According to r2SCAN+rVV10, anatase TiO2 with 1 In for Ti and 1 interstitial Li in 8 formula units (lowest arrangement found, stress-free, space group Cm) (remark: not checked against measurements) has a min(a, b, c) of 3.822 Å, an intermediate lattice parameter of 3.851 Å, a largest lattice constant of 9.659 Å, a cell volume divided by the number of formula units of 35.54 Å³ and a Δr_max from ideal atomic positions of 0.47 Å.
At the r2SCAN+rVV10 level, TiO2 (anatase, 8 f.u.) with 1 of the Ti sites occupied by Ca and 1 of the O sites vacant (lowest arrangement found, stress-free, space group Cm) (remark: not checked against measurements; the anatase cell is probably only metastable) shows a min(a, b, c) of 3.757 Å, an intermediate lattice parameter of 3.806 Å, a largest lattice constant of 10.103 Å, a cell volume divided by the number of formula units of 36.12 Å³ and a Δr_max from ideal atomic positions of 0.69 Å.
According to r2SCAN+rVV10, GeO2 in the rutile structure (stress-free, space group P42/mnm) (remark: not checked against measurements) has a min(a, b, c) of 2.875 Å, an intermediate lattice parameter of 4.404 Å, a largest lattice constant of 4.404 Å, a cell volume divided by the number of formula units of 27.87 Å³ and a Δr_max from ideal atomic positions of 0.00 Å.
According to r2SCAN+rVV10, TiO2 (anatase, 16 f.u.) with 1 of the Ti sites occupied by Mg and 1 of the O sites vacant (lowest arrangement found, stress-free, space group Pm) (remark: not checked against measurements) has a min(a, b, c) of 3.765 Å, an intermediate lattice parameter of 3.794 Å, a largest lattice constant of 9.660 Å, a cell volume divided by the number of formula units of 34.50 Å³ and a Δr_max from ideal atomic positions of 0.64 Å.
According to r2SCAN+rVV10, anatase-phase TiO2 in which 1 Ga and 1 P replace Ti atoms in a cell of 8 formula units (lowest arrangement found, stress-free, space group P1) (remark: not checked against measurements) has a min(a, b, c) of 3.661 Å, an intermediate lattice parameter of 3.793 Å, a largest lattice constant of 9.992 Å, a cell volume divided by the number of formula units of 34.68 Å³ and a Δr_max from ideal atomic positions of 0.69 Å.
At the r2SCAN+rVV10 level, TiO2 (anatase, 8 f.u.) with 2 of the Ti sites occupied by Bi and 1 of the O sites vacant (lowest arrangement found, stress-free, space group P-1) (remark: not checked against measurements; the anatase cell is probably only metastable) shows a min(a, b, c) of 3.739 Å, an intermediate lattice parameter of 3.880 Å, a largest lattice constant of 10.418 Å, a cell volume divided by the number of formula units of 37.65 Å³ and a Δr_max from ideal atomic positions of 1.24 Å.
According to r2SCAN+rVV10, TiO2:Be,Ta (α-PbO2 type, 1 Be_Ti + 2 Ta_Ti per 16 f.u.) (lowest arrangement found, stress-free, space group P1) (remark: not checked against measurements; the α-PbO2-type cell is partly reconstructed; the α-PbO2-type cell's phonons weren't tested) has a min(a, b, c) of 4.558 Å, an intermediate lattice parameter of 4.895 Å, a largest lattice constant of 5.533 Å, a cell volume divided by the number of formula units of 30.86 Å³ and a Δr_max from ideal atomic positions of 1.25 Å.
According to r2SCAN+rVV10, α-PbO2-type TiO2 with 4 Ga for Ti and 2 O vacancies in 8 formula units (lowest arrangement found, stress-free, space group P-1) (remark: not checked against measurements; the α-PbO2-type cell is probably only metastable; the α-PbO2-type cell is partly reconstructed; the α-PbO2-type cell's phonons weren't tested) has a min(a, b, c) of 4.655 Å, an intermediate lattice parameter of 4.999 Å, a largest lattice constant of 5.119 Å, a cell volume divided by the number of formula units of 28.87 Å³ and a Δr_max from ideal atomic positions of 0.87 Å.
According to r2SCAN+rVV10, anatase-phase TiO2 in which 2 Sc and 2 Sb replace Ti atoms in a cell of 8 formula units (lowest arrangement found, stress-free, space group P2221) (remark: not checked against measurements) has a min(a, b, c) of 3.846 Å, an intermediate lattice parameter of 3.846 Å, a largest lattice constant of 9.943 Å, a cell volume divided by the number of formula units of 36.76 Å³ and a Δr_max from ideal atomic positions of 0.13 Å.
According to r2SCAN+rVV10, anatase (TiO2)_8 containing 1 substitutional C at Ti positions (stress-free, space group P1) (remark: not checked against measurements) has a min(a, b, c) of 3.761 Å, an intermediate lattice parameter of 3.819 Å, a largest lattice constant of 9.485 Å, a cell volume divided by the number of formula units of 34.05 Å³ and a Δr_max from ideal atomic positions of 1.15 Å.
According to r2SCAN+rVV10, 4H hexagonal SrSnO3 (stress-free, space group P31c) (remark: not checked against measurements; the 4H hexagonal cell's phonons weren't tested) has a min(a, b, c) of 5.791 Å, an intermediate lattice parameter of 5.791 Å, a largest lattice constant of 9.922 Å, a cell volume divided by the number of formula units of 72.05 Å³ and a Δr_max from ideal atomic positions of 0.82 Å.